DFT results

Q: What does RPBE on rescaled r2SCAN geometries give for a free-standing 4.02 nm thick (110) film of AlIr (Pm$\bar{3}$m, no. 221) (19-monolayer film, J ∥ [1$\bar{1}$0], 300 K) (remark: not checked against measurements)?
A: The ballistic Landauer conductance per width is 13.8 G₀/nm, the ballistic Landauer conductance per cross-sectional area G/A is 0.262 ×10¹⁵ S/m², the per-area ballistic conductance ratio (G/A)/(G/A)_bulk is 0.815 and the relative conductivity σ/σ$_{bulk}$ (constant-τ approximation, same τ for both) is 0.621.

Task: estimate the RPBE on rescaled r2SCAN geometries result for a free-standing 1.14 nm thick (100) film of Rh (Fm-3m) (6 atomic layers, with 6.9 N atoms/nm² adsorbed in an ordered layer on the top face, 300 K, current along [011]) (remark: not checked against measurements).
Answer: ballistic Landauer conductance per width 20.8 G₀/nm, ballistic Landauer conductance per cross-sectional area G/A 1.39 ×10¹⁵ S/m², per-area ballistic conductance ratio (G/A)/(G/A)_bulk 0.616, relative conductivity σ/σ$_{bulk}$ (constant-τ approximation, same τ for both) 0.375 and ballistic conductance ratio G/G$_{clean}$ (same crystallographic direction) 0.773

Q: What does RPBE on rescaled r2SCAN geometries give for a free-standing 2.18 nm thick (111) film of NiSi$_{2}$ (Fm$\bar{3}$m, no. 225) (21 atomic planes, Si termination top and bottom, bulk-truncated d$_{12}$(Si–Ni) = 0.78 Å, 300 K, I ∥ [10$\bar{1}$]) (remark: not checked against measurements)?
A: The ballistic electrical conductance per unit width with a rigid -0.2 eV shift of the Fermi level is 12.8 G₀/nm, the ballistic electrical conductance per unit width with a rigid -0.1 eV shift of the Fermi level is 13.6 G₀/nm, the ballistic electrical conductance per unit width with a rigid +0.1 eV shift of the Fermi level is 15.6 G₀/nm and the ballistic electrical conductance per unit width with a rigid +0.2 eV shift of the Fermi level is 16.8 G₀/nm.

Task: estimate the PBEsol on rescaled r2SCAN geometries result for a free-standing 0.44 nm thick (110) film of Au (Fm$\bar{3}$m, no. 225) (3-monolayer film, J ∥ [001], 300 K) (remark: not checked against measurements).
Answer: ballistic electrical conductance per unit width with a rigid -0.2 eV shift of the Fermi level 4.78 G₀/nm, ballistic electrical conductance per unit width with a rigid -0.1 eV shift of the Fermi level 4.94 G₀/nm, ballistic electrical conductance per unit width with a rigid +0.1 eV shift of the Fermi level 5.20 G₀/nm and ballistic electrical conductance per unit width with a rigid +0.2 eV shift of the Fermi level 5.30 G₀/nm

Q: What does RPBE on rescaled r2SCAN geometries give for a free-standing 0.64 nm thick (0001) film of Ru (P63/mmc) (3 atomic layers, with 7.9 F atoms/nm² adsorbed in an ordered layer on the top face, 300 K, current along [1-100]) (remark: not checked against measurements)?
A: The ballistic Landauer conductance per width is 11.9 G₀/nm, the ballistic Landauer conductance per cross-sectional area G/A is 1.43 ×10¹⁵ S/m², the per-area ballistic conductance ratio (G/A)/(G/A)_bulk is 1.03, the relative conductivity σ/σ$_{bulk}$ (constant-τ approximation, same τ for both) is 0.901 and the ballistic conductance ratio G/G$_{clean}$ (same crystallographic direction) is 0.910.

Task: estimate the RPBE on rescaled r2SCAN geometries result for a free-standing 0.9 nm thick (110) film of W (Im$\bar{3}$m, no. 229) (4-monolayer film, J ∥ [1$\bar{1}$$\bar{1}$], 300 K) (remark: not checked against measurements).
Answer: ballistic Landauer conductance per width 15.1 G₀/nm, ballistic Landauer conductance per cross-sectional area G/A 1.29 ×10¹⁵ S/m², per-area ballistic conductance ratio (G/A)/(G/A)_bulk 1.50 and relative conductivity σ/σ$_{bulk}$ (constant-τ approximation, same τ for both) 1.19

Q: What does r2SCAN meta-GGA give for a free-standing 1.84 nm thick (010) film of NiSi (Pnma, no. 62) (11 layers of atoms, upper face decorated with ordered oxygen adatoms (3.5 nm⁻²), J ∥ [100], T = 300 K) (remark: not checked against measurements)?
A: The ballistic electrical conductance per unit width with a rigid -0.2 eV shift of the Fermi level is 10.5 G₀/nm, the ballistic electrical conductance per unit width with a rigid -0.1 eV shift of the Fermi level is 11.0 G₀/nm, the ballistic electrical conductance per unit width with a rigid +0.1 eV shift of the Fermi level is 12.5 G₀/nm and the ballistic electrical conductance per unit width with a rigid +0.2 eV shift of the Fermi level is 12.9 G₀/nm.

Q: What does PBEsol on rescaled r2SCAN geometries give for a free-standing 0.8 nm thick (0001) film of MoP (P$\bar{6}$m2, no. 187) (conduction along [11$\bar{2}$0] at 300 K, 5 layers of atoms, each face ending in molybdenum) (remark: not checked against measurements; functionals differ widely on its moments)?
A: The ballistic electrical conductance per unit width with a rigid -0.2 eV shift of the Fermi level is 9.51 G₀/nm, the ballistic electrical conductance per unit width with a rigid -0.1 eV shift of the Fermi level is 9.59 G₀/nm, the ballistic electrical conductance per unit width with a rigid +0.1 eV shift of the Fermi level is 8.96 G₀/nm and the ballistic electrical conductance per unit width with a rigid +0.2 eV shift of the Fermi level is 6.84 G₀/nm.

Task: estimate the RPBE on rescaled r2SCAN geometries result for a free-standing 0.59 nm thick (001) film of NbAs (I41md) (4 atomic layers, unlike faces with the top one Nb-terminated, with 8.3 H atoms/nm² adsorbed in an ordered layer on the top face, 300 K, current along the less conductive in-plane <100> axis) (remark: not checked against measurements; functionals differ widely on its moments).
Answer: ballistic Landauer conductance per width 2.68 G₀/nm, ballistic Landauer conductance per cross-sectional area G/A 0.350 ×10¹⁵ S/m², per-area ballistic conductance ratio (G/A)/(G/A)_bulk 6.54, relative conductivity σ/σ$_{bulk}$ (constant-τ approximation, same τ for both) 3.60, majority-spin ballistic conductance fraction G$_{maj}$/(G$_{maj}$ + G$_{min}$) 50 % and ballistic conductance ratio G/G$_{clean}$ (same crystallographic direction) 0.752

Task: estimate the PBEsol + non-self-consistent spin-orbit coupling on rescaled r2SCAN geometries result for a free-standing 0.77 nm thick (100) film of Ir (Fm$\bar{3}$m, no. 225) (4-monolayer film, J ∥ [011], 300 K) (remark: not checked against measurements).
Answer: ballistic electrical conductance per unit width with a rigid -0.2 eV shift of the Fermi level 15.5 G₀/nm, ballistic electrical conductance per unit width with a rigid -0.1 eV shift of the Fermi level 16.9 G₀/nm, ballistic electrical conductance per unit width with a rigid +0.1 eV shift of the Fermi level 17.7 G₀/nm and ballistic electrical conductance per unit width with a rigid +0.2 eV shift of the Fermi level 15.9 G₀/nm

Task: estimate the PBEsol on rescaled r2SCAN geometries result for a free-standing 2.96 nm thick (100) film of TiN (Fm$\bar{3}$m, no. 225) (14-monolayer film, J ∥ [001], 300 K) (remark: not checked against measurements).
Answer: ballistic electrical conductance per unit width with a rigid -0.2 eV shift of the Fermi level 40.0 G₀/nm, ballistic electrical conductance per unit width with a rigid -0.1 eV shift of the Fermi level 40.7 G₀/nm, ballistic electrical conductance per unit width with a rigid +0.1 eV shift of the Fermi level 43.3 G₀/nm and ballistic electrical conductance per unit width with a rigid +0.2 eV shift of the Fermi level 44.4 G₀/nm

Q: What does PBEsol + non-self-consistent spin-orbit coupling on rescaled r2SCAN geometries give for a free-standing 0.43 nm thick (0001) film of TaN (P-6m2) (3 atomic layers, both faces Ta-terminated, 300 K, current along [11-20]) (remark: not checked against measurements; functionals differ widely on its moments)?
A: The ballistic Landauer conductance per width is 8.42 G₀/nm, the ballistic Landauer conductance per cross-sectional area G/A is 1.51 ×10¹⁵ S/m², the per-area ballistic conductance ratio (G/A)/(G/A)_bulk is 79.7 and the relative conductivity σ/σ$_{bulk}$ (constant-τ approximation, same τ for both) is 66.3.

Q: What does PBEsol on rescaled r2SCAN geometries give for a free-standing 0.22 nm thick (110) film of Mo (Im$\bar{3}$m, no. 229) (1 monolayer, 300 K, transport along [001]) (remark: not checked against measurements; the relaxation wasn't fully converged; functionals differ widely on its moments)?
A: The ballistic Landauer conductance per width is 11.1 G₀/nm, the ballistic Landauer conductance per cross-sectional area G/A is 3.89 ×10¹⁵ S/m², the per-area ballistic conductance ratio (G/A)/(G/A)_bulk is 2.96 and the relative conductivity σ/σ$_{bulk}$ (constant-τ approximation, same τ for both) is 2.37.

Q: What does r2SCAN meta-GGA give for a free-standing 1.05 nm thick (110) film of AlRu (Pm$\bar{3}$m, no. 221) (5 layers of atoms, upper face decorated with ordered hydrogen adatoms (7.9 nm⁻²), J ∥ [001], T = 300 K) (remark: not checked against measurements; magnetic here, unlike the bulk, perhaps spuriously; functionals differ widely on its moments)?
A: The ballistic electrical conductance per unit width with a rigid -0.2 eV shift of the Fermi level is 14.9 G₀/nm, the ballistic electrical conductance per unit width with a rigid -0.1 eV shift of the Fermi level is 13.9 G₀/nm, the ballistic electrical conductance per unit width with a rigid +0.1 eV shift of the Fermi level is 13.3 G₀/nm and the ballistic electrical conductance per unit width with a rigid +0.2 eV shift of the Fermi level is 13.1 G₀/nm.

Q: What does PBEsol on rescaled r2SCAN geometries give for a free-standing 1.17 nm thick (110) film of Nb (Im$\bar{3}$m, no. 229) (5-monolayer film, J ∥ [1$\bar{1}$$\bar{1}$], 300 K) (remark: not checked against measurements)?
A: The ballistic Landauer conductance per width is 20.8 G₀/nm, the ballistic Landauer conductance per cross-sectional area G/A is 1.39 ×10¹⁵ S/m², the per-area ballistic conductance ratio (G/A)/(G/A)_bulk is 0.723 and the relative conductivity σ/σ$_{bulk}$ (constant-τ approximation, same τ for both) is 0.603.

Q: What does r2SCAN meta-GGA give for a free-standing 1.07 nm thick (001) film of TiSi2 (Fddd) (with a the shortest axis and c the longest, 5 atomic layers, with 5.1 N atoms/nm² adsorbed in an ordered layer on the top face, 300 K, current along [1-10]) (remark: not checked against measurements)?
A: The ballistic electrical conductance per unit width with a rigid -0.2 eV shift of the Fermi level is 5.63 G₀/nm, the ballistic electrical conductance per unit width with a rigid -0.1 eV shift of the Fermi level is 4.67 G₀/nm, the ballistic electrical conductance per unit width with a rigid +0.1 eV shift of the Fermi level is 5.43 G₀/nm and the ballistic electrical conductance per unit width with a rigid +0.2 eV shift of the Fermi level is 5.81 G₀/nm.